DFT results

Compound; Space group; System; Method; Remark; Result
tetragonal NiSr₂SbO₆; No. 87; -; r²SCAN+U; -; "Sr-projected ⟨ωph⟩ 138 cm^-1; Ni-projected ⟨ωph⟩ 269 cm^-1; Sb-projected ⟨ωph⟩ 236 cm^-1; O-projected ⟨ωph⟩ 390 cm^-1"
monoclinic NaMnSe₂O₈; No. 12; -; r2SCAN; -; volume per atom 13.1 A^3/atom
rhombohedral BaIr₂O₆ (barium iridium oxide); No. 146; -; r2SCAN; -; "phonon free energy at 50 K 65 meV/atom; phonon free energy at 100 K 63 meV/atom; phonon free energy at 200 K 53 meV/atom; phonon free energy at 298 K 35 meV/atom; phonon free energy at 600 K -56 meV/atom; phonon free energy at 1000 K -232 meV/atom"
monoclinic C₁₄H₁₆N₁₄Zn; No. 12; positive charge carriers (holes); r²SCAN with spin–orbit coupling; The holes are so heavy that they may hop rather than move in bands, which the calculation assumes; "S at carrier concentration 1e+18 cm⁻³ and T = 600 K 748 μV K⁻¹; S at carrier concentration 1e+19 cm⁻³ and T = 600 K 550 μV K⁻¹; S at carrier concentration 1e+20 cm⁻³ and T = 600 K 351 μV K⁻¹; S at carrier concentration 1e+21 cm⁻³ and T = 600 K 145 μV K⁻¹"